Calculated properties

r²SCAN + Landauer transport gives Zn at the Σ3 (112)[1-10] symmetric tilt grain boundary (coherent twin) in bcc Mo (substituting for Mo, 8.22 solute atoms per nm²) (remark: this method missed its lab check on pure metals' clean boundaries; may not be converged) a specific resistance added to the clean boundary's of 0.398 fΩ m², a specific resistance of 1.06 fΩ m², a mean electron reflection probability of 55.9 % and a Landauer conductance per area of 0.5285 ×10¹⁵ S/m².
PBEsol + Landauer transport predicts that interstitial C at the (10 -9 -1 7)/(5 -11 6 7) asymmetric grain boundary (22°) of hcp Ru (site ranked 3 of 101 by stability with a machine-learned interatomic potential (1 = most stable), 0.84 solute atoms/nm²) (remark: the same calculation in r2SCAN missed its lab check on pure metals' clean boundaries) has a specific resistance added to the clean boundary's of -0.013 fΩ m², a specific resistance of 0.654 fΩ m², a mean electron reflection probability (incident from the (10 -9 -1 7) grain) of 50.2 %, a mean electron reflection probability (incident from the (5 -11 6 7) grain) of 51.4 % and a Landauer conductance per area of 0.7771 ×10¹⁵ S/m².
LAK + Landauer transport predicts that Zn at the Σ3(112)[1-10] symmetric tilt GB in fcc Cu (replacing Cu, 1.6 solute atoms per nm²) (remark: the same calculation in r2SCAN missed its lab check on pure metals' clean boundaries; may not be converged) has a specific resistance added to the clean boundary's of 0.006 fΩ m², a specific resistance of 0.115 fΩ m², a mean electron reflection probability of 11.5 % and a Landauer conductance per area of 0.9955 ×10¹⁵ S/m².